With rev-vdW-DF2, we obtain for trigonal GaGe$_2$SbTe$_5$ (space group P3m1, no. 156) (-0.8% biaxial strain in the (0001) plane) a lattice strain Δd/d$_0$ of the (0001) planes of 0.906 %.
Calculations on corundum-type In$_2$O$_3$ (+3% biaxial strain in the (0001) plane) with DFT-PBEsol yield a lattice strain Δd/d$_0$ of the (0001) planes of -3.079 %.
Calculations on trigonal MoS$_3$SeW (space group P3m1, no. 156) (-1% biaxial strain in the (0001) plane) with PBE+D3(BJ) yield a lattice strain Δd/d$_0$ of the (0001) planes of 0.350 %.
Calculations on hexagonal Cu$_6$Ir$_3$Pt (space group P$\bar{6}$m2, no. 187) (-2.4% biaxial strain in the (0001) plane) with DFT-PBEsol yield a lattice strain Δd/d$_0$ of the (0001) planes of 2.038 %.
With DFT-PBE, we obtain for rhombohedral CSiSn$_2$ (space group R3m, no. 160) (+0.5% biaxial strain in the (0001) plane) a lattice strain Δd/d$_0$ of the (0001) planes of -0.198 %.
With DFT-PBEsol, we obtain for WMoN2 (space group P-3m1) (+1.2% biaxial strain in the (0001) plane) a lattice strain Δd/d$_0$ of the (0001) planes of -0.755 %.
Calculations on hexagonal CW (-0.5% biaxial strain in the (0001) plane) with DFT-PBE yield a lattice strain Δd/d$_0$ of the (0001) planes of 0.183 %.
Calculations on PbSnSSe (space group R3m) (+0.8% biaxial strain in the (0001) plane) with DFT-PBEsol yield a lattice strain Δd/d$_0$ of the (0001) planes of -0.873 %.
With DFT-PBEsol, we obtain for SnSi4 (space group R3m) (+1.2% biaxial strain in the (0001) plane) a lattice strain Δd/d$_0$ of the (0001) planes of -0.539 %.
With DFT-PBEsol, we obtain for rhombohedral CoMoNiSi$_3$ (space group R3m, no. 160) (-0.8% biaxial strain in the (0001) plane) a lattice strain Δd/d$_0$ of the (0001) planes of 0.727 %.
Calculations on rhombohedral Hf$_2$MgO$_6$Zn (space group R3, no. 146) (-1.6% biaxial strain in the (0001) plane) with DFT-r2SCAN yield a lattice strain Δd/d$_0$ of the (0001) planes of 1.285 %.
With DFT-r2SCAN, we obtain for rhombohedral ordered NiGe$_{0.25}$Si$_{0.75}$ (space group R3, no. 146) (-2.4% biaxial strain in the (0001) plane) a lattice strain Δd/d$_0$ of the (0001) planes of 2.661 %.
With PBE+D3(BJ), we obtain for rhombohedral NbSSe (space group R3m, no. 160) (+1.6% biaxial strain in the (0001) plane) a lattice strain Δd/d$_0$ of the (0001) planes of -0.510 %.
With DFT-PBEsol, we obtain for NbP (space group P-6m2) (+1.5% biaxial strain in the (0001) plane) a lattice strain Δd/d$_0$ of the (0001) planes of -1.130 %.
Calculations on trigonal Mg$_2$O$_3$Zn (space group P$\bar{3}$m1, no. 164) (-1.6% biaxial strain in the (0001) plane) with DFT-PBEsol yield a lattice strain Δd/d$_0$ of the (0001) planes of 0.859 %.
With DFT-PBE, we obtain for 19H-CSi (+2.4% biaxial strain in the (0001) plane) a lattice strain Δd/d$_0$ of the (0001) planes of -0.428 %.